DFT results

crystal  space group  case  method  work function φ [eV]
Tb2Rh3Sn5  Cmc2_1  (001) surface plane, TbRh termination above TbSn  r²SCAN  3.48
YPd2GeSi  I4mm  (001) surface plane, Ge termination above 2 Pd  r²SCAN  4.46
V6SiSb  Pm-3  (110) surface plane, V termination above SiSb  r²SCAN  3.65
Sc5RuAl4  P4/mmm  (100) surface plane, RuAl4 termination above 5 Sc  r²SCAN  3.98
Sc2Rh5GaB2  P4/mbm  (110) surface plane, a half-occupied layer of Ga termination above ScRh2  r²SCAN  4.19
Mg2Ir5GeB2  P4/mbm  (100) surface plane, Mg termination above Ir  r²SCAN  4.64
cubic ZrPt3  -  (111) surface plane, ZrPt3 termination above ZrPt3  r²SCAN  5.04
ScRu2Al  P4/mmm  (001) surface plane, a half-occupied layer of Ru termination above ScAl  r²SCAN  4.23